Computed values

In4Sn5 (C2/m) by DFT (PBEsol) -> atomic volume 26.1 Å^3/atom
Nb2WSi2 (P4/mbm) by SevenNet-0 (machine-learned potential) -> atomic volume 15.7 Å^3/atom
BaAgCuAs$_{2}$ (P4/nmm) by HSE03 -> atomic volume 21.6 Å^3/atom
Fr$_{3}$KBrCl$_{3}$ (Amm2) by PET-MAD-S 1.6+D3(BJ) (machine-learned potential) -> atomic volume 42.1 Å^3/atom
Sc$_{2}$Pt$_{11}$AuIn$_{2}$ (I4/mmm) by DFT (PBEsol) -> atomic volume 15.8 Å^3/atom
Pt$_{2}$S$_{3}$Se (Cm) by rVV10 -> atomic volume 19.8 Å^3/atom
Rb$_{2}$KNaCu$_{2}$As$_{2}$ (Pm) by DFT (PBEsol) -> atomic volume 27.5 Å^3/atom
CaLaSi2 (Cmcm) by MACE-MPA-0 (machine-learned potential) -> atomic volume 24.7 Å^3/atom